Simulation summary

With r²SCAN, we obtain for a Zn atom (bonded to 4 O; 3.82 Å from the defect) at interstitial H (charge +1; as a hydroxyl; nearest metals Ga at 2.3 Å, In at 2.8 Å, In at 2.9 Å, In at 3.2 Å and In at 3.3 Å) in low-density amorphous structure of InGaZnO4 at 5.53 grams per cubic centimetre (remark: not checked against measurements; a learned potential made the glass; without the cell's charged background, about 0.2 eV higher per unit of positive charge; with the core hole its sign may differ) an initial-state Zn 1s core-level shift (CLS) from the mean Zn binding energy in the defect-free film of 0.78 eV and an initial-state Zn 1s core-level binding energy shift relative to the same atom in the defect-free structure of 0.24 eV.